Simulation summary

Si2CO2 in I-4m2, free-standing 2D crystal, 1L by revPBE+D3(BJ) => energy of formation -1.51 eV/atom
(001)-oriented MoTa2Si6 surface in C222, 6.5 Å thin film by GGA-PBE (remark: doubtful: it includes the strain energy of another functional's geometry) => surface energy 2.32 J/m2
Sn2Au2ScLu in P-4m2 by PET-OMAD-S (machine-learned potential) => volume 22.8 Å³/atom
LiNH2O3 in P2_1/c by rev-vdW-DF2 (remark: doubtful) => hole mass (harmonic mean over directions) 6.388 m_e